Computed values

Compound; System; Theory; Remark; Decadic logarithm of the uptake rate ratio r(Mo(110))/r(Si3N4) at 250 °C; Decadic logarithm of the uptake rate ratio r(Mo(110))/r(Si3N4) at 400 °C; Decadic logarithm of the uptake rate ratio r(Mo(110))/r(Si3N4) at 550 °C
bare Mo(110) versus amorphous Si3N4 with 4.3 NH2 and 4.3 NH per nm²; "initial uptake of MoCl5 after the inhibitor bis(dimethylamino)dimethylsilane (100 Pa; a layer with a one-molecule gap in each cell wherever it stays), precursor at 10 Pa"; transition-state theory on optB88-vdW//r2SCAN+rVV10 (no better than guessing on published processes); "r2SCAN+rVV10 missed its lab check on sticking probabilities; first steps on ideal surfaces, not a film's selectivity; one patch of a glass that a learned potential made; the slab has a lower form; this approach missed its lab check on selectivity; uptake on Mo(110) is rough; uptake on Si3N4 may be too high"; 0.0; 0.0; 0.4